## Si3Ge (P-4m2) with a substitutional Pb concentration of 7.5×10²⁰/cm³ (2.08% of Si lattice sites), ordered alloy, neutral dopants (periodic supercell), site neighbored by 2 Si and 2 Ge, pristine r2SCAN lattice, site symmetry mm2, spin-orbit coupling excluded
LAK on r2SCAN geometries results
remark: not checked against measurements; another form is close in energy, and other methods may prefer it
doping-induced valence band edge shift (aligned at the host cores): 0.063 eV
spectral weight retained by the valence band edge: 95 %
Pb contribution to the valence band maximum: 4.2 %
conduction-band shift ΔE_c relative to the undoped crystal, aligned at the host cores: 0.005 eV
spectral weight retained by the conduction band edge: 97 %
percentage contribution of lead to the conduction band minimum (CBM): 1.1 %

## anatase TiO2 (I41/amd) with H on 0.781% of the O sites (4.6×10²⁰ cm⁻³), periodic array of neutral dopants, at the undoped r2SCAN lattice, no spin-orbit coupling
r²SCAN results
remark: not checked against measurements
doping-induced valence band edge shift (aligned at the host cores): -0.025 eV
spectral weight retained by the valence band edge: 98 %
H contribution to the valence band maximum: 0.0 %
conduction-band shift ΔE_c relative to the undoped crystal, aligned at the host cores: 0.020 eV
spectral weight retained by the conduction band edge: 99 %
percentage contribution of hydrogen to the conduction band minimum (CBM): 0.0 %

## SnO2 (P42/mnm) with Se on 1.04% of the O sites (5.7×10²⁰ cm⁻³), periodic array of neutral dopants, at the undoped r2SCAN lattice, site symmetry m, no spin-orbit coupling
LAK on r2SCAN geometries results
remark: not checked against measurements; another form is close in energy, and other methods may prefer it
doping-induced valence band edge shift (aligned at the host cores): -0.039 eV
spectral weight retained by the valence band edge: 91 %
Se contribution to the valence band maximum: 0.8 %
conduction-band shift ΔE_c relative to the undoped crystal, aligned at the host cores: 0.060 eV
spectral weight retained by the conduction band edge: 98 %
percentage contribution of selenium to the conduction band minimum (CBM): 0.9 %

## Sn-substituted diamond (Fd-3m, Sn/(Sn+C) = 1.56%, Sn content 2.8×10²¹ cm⁻³), periodically repeated neutral dopants, lattice constants fixed at the undoped r2SCAN values, no SOC
TASK on r2SCAN geometries results
remark: not checked against measurements
doping-induced valence band edge shift (aligned at the host cores): 0.524 eV
spectral weight retained by the valence band edge: 69 %
Sn contribution to the valence band maximum: 13 %
conduction-band shift ΔE_c relative to the undoped crystal, aligned at the host cores: -0.020 eV
spectral weight retained by the conduction band edge: 91 %
percentage contribution of tin to the conduction band minimum (CBM): 3.8 %

## 3C-SiC (space group F-43m) with 1.56% of the Si atoms replaced by S (7.6×10²⁰ cm⁻³), neutral impurities periodically arranged on sites of -43m symmetry, undoped crystal's r2SCAN cell dimensions, no spin-orbit interaction
r²SCAN results
remark: not checked against measurements; another form is close in energy, and other methods may prefer it
doping-induced valence band edge shift (aligned at the host cores): -0.032 eV
spectral weight retained by the valence band edge: 96 %
S contribution to the valence band maximum: 0.2 %
conduction-band shift ΔE_c relative to the undoped crystal, aligned at the host cores: -0.102 eV
spectral weight retained by the conduction band edge: 97 %
percentage contribution of sulfur to the conduction band minimum (CBM): 5.6 %

## 2H-MoTe2 (P63/mmc) substitutionally doped with tungsten to 5.4×10²⁰ cm⁻³ (4.17% of the molybdenum sites), layered bulk crystal, periodic neutral dopants, pristine r2SCAN+rVV10 cell, no SOC
TASK on r2SCAN+rVV10 geometries results
remark: not checked against measurements
doping-induced valence band edge shift (aligned at the host cores): -0.001 eV
spectral weight retained by the valence band edge: 100 %
W contribution to the valence band maximum: 2.3 %
conduction-band shift ΔE_c relative to the undoped crystal, aligned at the host cores: 0.003 eV
spectral weight retained by the conduction band edge: 98 %
percentage contribution of tungsten to the conduction band minimum (CBM): 1.6 %

## Cl-doped InP (F-43m, 6.1×10²⁰ cm⁻³, 3.12% of P sites substituted), periodic array of neutral dopants, at the undoped r2SCAN+rVV10 lattice, site symmetry m, no spin-orbit coupling
LAK on r2SCAN geometries results
remark: not checked against measurements; the host is distorted throughout the cell
doping-induced valence band edge shift (aligned at the host cores): -0.016 eV
spectral weight retained by the valence band edge: 77 %
Cl contribution to the valence band maximum: 1.6 %
conduction-band shift ΔE_c relative to the undoped crystal, aligned at the host cores: 0.061 eV
spectral weight retained by the conduction band edge: 78 %
percentage contribution of chlorine to the conduction band minimum (CBM): 0.1 %

## Al-doped GaAs (F-43m, 6.9×10²⁰ cm⁻³, 3.12% of Ga sites substituted), periodically repeated neutral dopants, lattice constants fixed at the undoped r2SCAN values, no SOC
HSE06 on r2SCAN geometries results
remark: not checked against measurements
doping-induced valence band edge shift (aligned at the host cores): -0.015 eV
spectral weight retained by the valence band edge: 100 %
Al contribution to the valence band maximum: 0.4 %
conduction-band shift ΔE_c relative to the undoped crystal, aligned at the host cores: 0.026 eV
spectral weight retained by the conduction band edge: 98 %
percentage contribution of aluminum to the conduction band minimum (CBM): 0.5 %

## 2H-MoSe2 (P63/mmc) substitutionally doped with fluorine to 6.7×10²⁰ cm⁻³ (2.08% of the selenium sites), 3D bulk layered phase, charge-neutral ordered dopants, undoped r2SCAN+rVV10 cell, dopant site with only a mirror plane (m), no spin-orbit
r2SCAN on r2SCAN+rVV10 geometries results
remark: not checked against measurements; another form is close in energy, and other methods may prefer it
doping-induced valence band edge shift (aligned at the host cores): -0.007 eV
spectral weight retained by the valence band edge: 98 %
F contribution to the valence band maximum: 0.2 %
exchange splitting of the valence band maximum (minority minus majority spin): 0.016 eV
conduction-band shift ΔE_c relative to the undoped crystal, aligned at the host cores: 0.000 eV
spectral weight retained by the conduction band edge: 86 %

## Pb-doped SiGe (F-43m, 3.7×10²⁰ cm⁻³, 1.56% of Si sites substituted), ordered alloy, neutral dopants in a periodic supercell, undoped r2SCAN lattice parameters, without SOC
LAK on r2SCAN geometries results
remark: not checked against measurements
doping-induced valence band edge shift (aligned at the host cores): 0.045 eV
spectral weight retained by the valence band edge: 95 %
Pb contribution to the valence band maximum: 2.9 %
conduction-band shift ΔE_c relative to the undoped crystal, aligned at the host cores: -0.002 eV
spectral weight retained by the conduction band edge: 97 %
percentage contribution of lead to the conduction band minimum (CBM): 0.9 %

## InAlP2 (P-4m2) with a substitutional Cd concentration of 6.8×10²⁰/cm³ (6.25% of In lattice sites), ordered alloy, neutral dopants in a periodic supercell, undoped r2SCAN lattice parameters, without SOC
LAK on r2SCAN geometries results
remark: not checked against measurements
doping-induced valence band edge shift (aligned at the host cores): 0.097 eV
spectral weight retained by the valence band edge: 93 %
Cd contribution to the valence band maximum: 3.5 %
conduction-band shift ΔE_c relative to the undoped crystal, aligned at the host cores: 0.060 eV
spectral weight retained by the conduction band edge: 99 %
percentage contribution of cadmium to the conduction band minimum (CBM): 1.4 %

## zirconium-doped cubic SrTiO3 (space group Pm-3m), 6.25% Ti-site substitution, 1.0×10²¹ cm⁻³, periodically repeated neutral dopants, lattice constants fixed at the undoped r2SCAN values, no SOC
r²SCAN results
remark: not checked against measurements; forms that distort the whole host were lower
doping-induced valence band edge shift (aligned at the host cores): -0.026 eV
spectral weight retained by the valence band edge: 100 %
Zr contribution to the valence band maximum: 0.0 %
conduction-band shift ΔE_c relative to the undoped crystal, aligned at the host cores: 0.039 eV
spectral weight retained by the conduction band edge: 88 %
percentage contribution of zirconium to the conduction band minimum (CBM): 0.8 %